Calculated properties

With HSE06 with spin–orbit coupling, we obtain for electrons in AgInMg2Te4 [I-42m] a highest power factor over relaxation time (300 K) of 3.6 ×10¹⁰ W/(m K² s), a highest power factor over relaxation time (600 K) of 12 ×10¹⁰ W/(m K² s) and a highest power factor over relaxation time (900 K) of 22 ×10¹⁰ W/(m K² s). Calculations on InSbTe2 [R3m] with r2SCAN+rVV10 yield a percent change of axes for 1 percent of volume (a) of 0.28 and a percent change of axes for 1 percent of volume (c) of 0.43. With r2SCAN+U+rVV10, we obtain for cesium nickel chloride [P6_3/mmc] a rms displacement along one axis at 0 K (Cs) of 0.049 Å, a rms displacement along one axis at 0 K (Ni) of 0.048 Å and a rms displacement along one axis at 0 K (Cl) of 0.058 Å. Calculations on ilmenite O3SnTi with r2SCAN with spin–orbit coupling yield a undoped Seebeck coefficient (900 K) of 477 μV/K. Calculations on KH2PO4 [Fdd2] with r²SCAN yield a largest shear thickness coupling k2 of 0.5 %, a largest clamped film e31f of 0.11 C/m² and a largest harvesting figure of 0.28 GPa. Calculations on orthorhombic scandium tungstate with r²SCAN yield a static permittivity of 8. With r2SCAN with spin–orbit coupling, we obtain for electrons in ordered Ge0.4375Si0.5625 [Pm] (remark: The undoped crystal's own electrons and holes change the coefficient by 10 μV/K or more up to 10¹⁸ per cm³ at 600 K and up to 10¹⁹ at 900 K, and the second set's often at heavier doping and lower temperature too. Those values hang on the gap, and on giving electrons and holes the same relaxation time. r2SCAN usually makes a gap too narrow. HSE06 gives these bands a gap of 0.95 eV) a Seebeck coefficient at 600 K (doping 1e+18 per cm³) of -558 μV/K, a Seebeck coefficient at 600 K (doping 1e+19 per cm³) of -377 μV/K, a Seebeck coefficient at 600 K (doping 1e+20 per cm³) of -195 μV/K and a Seebeck coefficient at 600 K (doping 1e+21 per cm³) of -75 μV/K. With r²SCAN, we obtain for potassium oxalate [Pbam] a mean on site force constant (K) of 42 N/m, a mean on site force constant (C) of 842 N/m and a mean on site force constant (O) of 401 N/m. Calculations on PtSc3Zn2 [P-3m1] with PBEsol with spin–orbit coupling yield a plasma energy of 3.6 eV, a root mean square Fermi speed of 0.34 ×10⁶ m/s, a states of both spins at Fermi level of 0.77 per eV per atom, an electron phonon coupling lambda of 0.56, a transport electron phonon coupling of 0.63 and a phonon energy below which half of the transport coupling lies of 8.4 meV. Calculations on HfO12P3Ta [R3c] with r²SCAN yield a mean phonon frequency (Hf) of 168 cm-1, a mean phonon frequency (Ta) of 189 cm-1, a mean phonon frequency (P) of 663 cm-1 and a mean phonon frequency (O) of 514 cm-1. With r²SCAN, we obtain for sodium cadmium phosphate [Pnma] a nearest neighbours (P–O) of 1.53 Å, a nearest neighbours (Cd–O) of 2.23 Å and a nearest neighbours (Na–O) of 2.33 Å. With r2SCAN+rVV10, we obtain for BiIMnSe2 [C2/m] (at 300 kelvin) a lattice thermal conductivity (a) of 0.77 W/(m K), a lattice thermal conductivity (b) of 1.4 W/(m K) and a lattice thermal conductivity (c) of 0.76 W/(m K).